| Compound | Functional | First reactant's reacting Nb–H bond length [Å] | MBO of the reacting Nb–H bond in reactant 1 | Nb Hirshfeld charge (first reactant) [e] | Reacting Si–Si bond distance in reactant 2 [Å] | Bond order (Mayer) of the second reactant's Si-Si bond involved in the reaction | Partial atomic charge (Hirshfeld) on the reacting silicon of the second reactant [e] |
|---|---|---|---|---|---|---|---|
| gas-phase silylation NbH3Cp2 + Si2H6 → NbH2(SiH3)Cp2 + SiH4 | ωB97X-D3(BJ) | 1.74 | 0.85 | 0.41 | 2.33 | 0.95 | 0.2 |